Simulation summary

TlBiSTe (R3m) | HSE06 | calculated Eg^dir 1.012 eV